At the DFT (LDA) level, trigonal ZrSn3S7Te in #156 (+1.6% uniaxial deformation along [1-100]) shows a N(E) within ~0.4 eV of E_F of 0.169 states/eV per atom.

According to SG4, orthorhombic Hf2TiNi4Ge4 in #71 has a N(E) within ~0.4 eV of E_F of 0.449 states/eV per atom.

According to AM05, trigonal Nb10Pb7 in #162 has a N(E) within ~0.4 eV of E_F of 0.662 states/eV per atom.

At the DFT-r2SCAN level, pyrochlore Y2V2O7 ((111) in-plane biaxial strain of +1.5%) shows a N(E) within ~0.4 eV of E_F of 0.298 states/eV per atom, a spin polarization near the Fermi level of 99.92 %, a max. atomic spin moment m_s of 1.083 μ_B, an E_strained − E_unstrained of -11.59 meV per atom and an average in-plane stress (σ_xx + σ_yy)/2 (tensile > 0) of 5.129 GPa.